Simulation summary

Q: What does r²SCAN + T-matrix and Boltzmann transport give for I at a substitutional site in diamond-cubic germanium (defects of charge +1 at 1 × 10²⁰ cm⁻³, no scattering by free electrons or holes) (remark: this method missed its lab check on dopants that give free carriers; rough, as its electronic state depends on the k-points; sensitive to a small gap between the defect's levels)?
A: The decrease in the lattice contribution to the thermal conductivity at 300 K is 56 % and the 1/κ_defective − 1/κ_pristine at 300 K is 21 m K/kW.

Q: What does PBEsol (partly with r²SCAN force constants) + T-matrix and Boltzmann transport give for the Zn interstitial in ZB gallium(III) arsenide (q = +1, S = 1/2, n_def = 1 × 10²⁰ cm⁻³, no scattering by free electrons or holes) (remark: the same calculation in r2SCAN missed its lab check on dopants that give free carriers; the defect's scattering is probably a little low; leaves out scattering by the defect's spin or reorientation; from a small supercell, whose images affect the defect strongly)?
A: The decrease in the lattice contribution to the thermal conductivity at 300 K is 39 % and the 1/κ_defective − 1/κ_pristine at 300 K is 18 m K/kW.

Q: What does PBEsol (partly with r²SCAN force constants) + T-matrix and Boltzmann transport give for the Cl interstitial in 4H-carborundum (polytype 4H, defect charge +1, defect conc. 1E20/cm3, excl. free-carrier scattering, directional avg.) (remark: the same calculation in r2SCAN missed its lab check on dopants that give free carriers; the defect's scattering is probably a little low)?
A: The decrease in the lattice contribution to the thermal conductivity at 300 K is 53 % and the 1/κ_defective − 1/κ_pristine at 300 K is 2.7 m K/kW.

Q: What does r²SCAN + T-matrix and Boltzmann transport give for a Sn atom occupying a Se lattice site in sphalerite zinc(II) selenide (charge q = 0, 2S = 2, n_def = 1×10²⁰ cm⁻³) (remark: this method missed its lab check; leaves out scattering by the defect's spin or reorientation; rough, as its electronic state depends on the k-points; rough, as a distortion around the defect is nearly unstable)?
A: The decrease in the lattice contribution to the thermal conductivity at 300 K is 56 % and the 1/κ_defective − 1/κ_pristine at 300 K is 71 m K/kW.

Q: What does PBEsol (partly with r²SCAN force constants) + T-matrix and Boltzmann transport give for an Er atom occupying a Hf lattice site in baddeleyite-type hafnium dioxide (-1 charge state, 1 × 10²⁰ defects per cm³, excluding scattering by free carriers, isotropic average) (remark: the same calculation in r2SCAN missed its lab check on dopants that give free carriers; the defect's scattering is probably a little low; the host's anharmonic force constants fit less well than usual)?
A: The decrease in the lattice contribution to the thermal conductivity at 300 K is 3.1 % and the 1/κ_defective − 1/κ_pristine at 300 K is 2.4 m K/kW.